Calculated properties

According to SCAN+rVV10, trigonal Hf2CN4 [#164] (+3% biaxial strain in the (0001) plane) has a strain energy Es of 20.09 meV atom⁻¹ and an average in-plane stress (σxx + σyy)/2 (tensile > 0) of 8.834 GPa.
At the DFT-r2SCAN level, hexagonal Sn2InAu9 [#187] (+3% biaxial strain in the (0001) plane, other dimensions held) (remark: doubtful) shows a strain energy Es of 18.06 meV atom⁻¹.
According to vdW-DF2, tetragonal CdPb3SSe3 [#99] (-0.5% biaxial strain in the (001) plane) has a strain energy Es of 0.573 meV atom⁻¹ and an average in-plane stress (σxx + σyy)/2 (tensile > 0) of -0.535 GPa.
At the MACE-MPA-0 (machine-learned potential) level, Y4SnTe4 [C2/m] (+1.5% biaxial strain in the (100) plane) shows a strain energy Es of 3.096 meV atom⁻¹ and an average in-plane stress (σxx + σyy)/2 (tensile > 0) of 0.982 GPa.
According to EAM (force field), orthorhombic Ni5Co7 [#25] (+2% uniaxial strain along [001]) has a strain energy Es of 1.506 meV atom⁻¹ and a uniaxial stress (tension positive) of 2.202 GPa.
According to PET-OMAD-S (machine-learned potential), rhombohedral Al6GaSb4As3 [#160] (+3% biaxial strain in the (0001) plane, other dimensions held) has a strain energy Es of 18.70 meV atom⁻¹ and an average in-plane stress (σxx + σyy)/2 (tensile > 0) of 3.560 GPa.
According to SevenNet-0 (machine-learned potential), ilmenite-type manganese metagermanate (-1% biaxial strain in the (0001) plane) has a strain energy Es of 2.325 meV atom⁻¹ and an average in-plane stress (σxx + σyy)/2 (tensile > 0) of -3.420 GPa.
At the PET-OMAD-S (machine-learned potential) level, tetragonal BiSc4S3 [#139] (+1% uniaxial strain along [110]) shows a strain energy Es of 0.601 meV atom⁻¹ and a uniaxial stress (tension positive) of 0.970 GPa.
At the DFT-PBEsol level, orthorhombic Ca2Cs4Cl4IBr3 [#38] (+1% uniaxial strain along [010]) shows a strain energy Es of 0.284 meV atom⁻¹ and a uniaxial stress (tension positive) of 0.277 GPa.
According to GFN1-xTB (tight binding), α-Ga4GeO8 (+3% uniaxial strain along [010], other dimensions held) has a strain energy Es of 7.388 meV atom⁻¹ and a uniaxial stress (tension positive) of 6.621 GPa.
At the EAM (force field) level, cubic CoFeTaTi [#216] (-1% biaxial strain in the (001) plane) shows a strain energy Es of 0.504 meV atom⁻¹ and an average in-plane stress (σxx + σyy)/2 (tensile > 0) of -0.555 GPa.
According to PET-MAD-S 1.6 (machine-learned potential), palladium (Pd) (+0.75% biaxial strain in the (111) plane) has a strain energy Es of 1.210 meV atom⁻¹ and an average in-plane stress (σxx + σyy)/2 (tensile > 0) of 1.718 GPa.
According to ADP (force field), niobium (Nb) (-0.8% biaxial strain in the (110) plane) has a strain energy Es of 1.612 meV atom⁻¹ and an average in-plane stress (σxx + σyy)/2 (tensile > 0) of -1.823 GPa.
At the DFT-PBEsol level, tetragonal PbSn4Se5 [#87] (+2.4% uniaxial strain along [100]) shows a strain energy Es of 4.292 meV atom⁻¹ and a uniaxial stress (tension positive) of 2.126 GPa.
At the DFT-PBEsol level, tetragonal Ag2ScO4 [#88] (-1% biaxial strain in the (001) plane) shows a strain energy Es of 2.135 meV atom⁻¹ and an average in-plane stress (σxx + σyy)/2 (tensile > 0) of -2.753 GPa.
According to CHGNet 0.3.0+D3(BJ) (machine-learned potential), 1T-tin diselenide (+1.5% biaxial strain in the (10-10) plane) has a strain energy Es of 0.466 meV atom⁻¹ and an average in-plane stress (σxx + σyy)/2 (tensile > 0) of 0.248 GPa.
According to MACE-MPA-0 (machine-learned potential), orthorhombic Ni3Pt2CoFe2 [#47] (-2.25% uniaxial strain along [100], other dimensions held) has a strain energy Es of 6.591 meV atom⁻¹ and a uniaxial stress (tension positive) of -7.470 GPa.
At the r2SCAN+D3(BJ) level, monoclinic C6H14N4O6 [#14] (+1.5% biaxial strain in the (100) plane) shows a strain energy Es of 0.270 meV atom⁻¹ and an average in-plane stress (σxx + σyy)/2 (tensile > 0) of 0.401 GPa.
At the DFT-PBEsol level, orthorhombic Al3Co4Ge [#47] (-3% uniaxial strain along [001], other dimensions held) shows a strain energy Es of 12.21 meV atom⁻¹ and a uniaxial stress (tension positive) of -11.53 GPa.
At the DFT-PBEsol level, Ga2CrTeO8 [Cmmm] (+2.4% biaxial strain in the (001) plane) (remark: doubtful: two programs disagree under PBEsol) shows a strain energy Es of 3.005 meV atom⁻¹.
According to DFT-r2SCAN, rhombohedral Al3InSb2As2 [#160] (-1.5% biaxial strain in the (0001) plane) has a strain energy Es of 5.088 meV atom⁻¹ and an average in-plane stress (σxx + σyy)/2 (tensile > 0) of -2.013 GPa.
At the rev-vdW-DF2 level, monoclinic lead metastannate (PbSnO3) [#12] (-1.5% biaxial strain in the (001) plane) shows a strain energy Es of 4.975 meV atom⁻¹ and an average in-plane stress (σxx + σyy)/2 (tensile > 0) of -3.257 GPa.
At the rigid-ion Morse (force field) level, Al4ZrTi2O12 [R-3] (-3% uniaxial strain along [11-20]) shows a strain energy Es of 8.742 meV atom⁻¹ and a uniaxial stress (tension positive) of -9.551 GPa.
At the SevenNet-l3i5 (machine-learned potential) level, tetragonal Ni9MoAs2 [#123] (+3.6% biaxial strain in the (110) plane, other dimensions held) shows a strain energy Es of 31.54 meV atom⁻¹ and an average in-plane stress (σxx + σyy)/2 (tensile > 0) of 10.85 GPa.